θ-Al2O3 (C2/m), N on O's site next to a vacancy of Al, charge -2, spin 1, on the Al site with 4 O at a mean 1.77 Å and the O site with 3 Al at a mean 1.83 Å, about Cs symmetry | r2SCAN on HSE06 geometries (remark: such values missed their lab check; not corrected for spin contamination) | axial ZFS D_SS from the spin-spin interaction alone 48806 MHz | unsigned ZFS E value (electron spin dipolar term only) 453 MHz
baddeleyite (zirconium dioxide), substitutional N on the O site neighboring substitutional N on the O site (N_O–N_O), charge +2, spin 1, on the O site with 3 Zr at a mean 2.09 Å and the O site with 3 Zr at a mean 2.09 Å, about C1 symmetry | PBEsol on HSE06 geometries (remark: such values missed their lab check; the ground state is unsure; not corrected for spin contamination; values under 150 MHz may be the supercell's) | axial ZFS D_SS from the spin-spin interaction alone 14205 MHz | unsigned ZFS E value (electron spin dipolar term only) 74 MHz
Si (silicon), vacancy neighboring a substitutional Bi atom (Vac_Si–Bi_Si), charge -1, spin 1, about C3v symmetry | r2SCAN on HSE06 geometries (remark: such values missed their lab check; not corrected for spin contamination) | axial ZFS D_SS from the spin-spin interaction alone 469 MHz | unsigned ZFS E value (electron spin dipolar term only) 0.00 MHz